## La-doped monoclinic Hf0.5Zr0.5O2 (P21/c) with 6.25% of cation sites doped, charge-compensating O vacancies on 1.56% of O sites and uncompensated O vacancies on a further 1.56%, cell and ions relaxed to zero stress, single Hf15Zr15La2O62 SQS cell
r2SCAN+rVV10 results
β: 98.4 °
cell volume per cation: 35.04 Å³

## monoclinic Hf0.5Zr0.5O2, space group P21/c, doped with nickel (9.38% of cation sites) and containing 4.69% compensating oxygen vacancies, cell and ions relaxed to zero stress, single Zr15Hf14Ni3O61 SQS cell
r2SCAN+rVV10 results
β: 99.5 °
cell volume per cation: 34.53 Å³
overall spin moment of the cell obtained from a parallel-spin initial guess: 6 μ_B